First-principles data

[ωB97M-V/SMD//B3LYP-D4] the second transition state in the aqueous cleavage of the Al-Sb bond of Al(OH)2(H2O)-SbH2 (a cluster model of AlSb) by HBr, 3 further explicit waters, etchant at 1 mol/L, its parts already together, a path on which the metal first binds the new group; at this point: Al-Sb breaks: Wiberg bond order (WBO) of the aluminum–antimony bond to the leaving group = 0.28